Formula & Symmetry & System & Method & Length of the most stretched B–N bond at 12.5% tensile strain [Å] & Length of the most stretched B–N bond at 15% tensile strain [Å] \\
\hline
BN & No. 186 & wurtzite structure, in tension along [2-1-10], other stresses relaxed & r²SCAN & 1.691 & 1.720 \\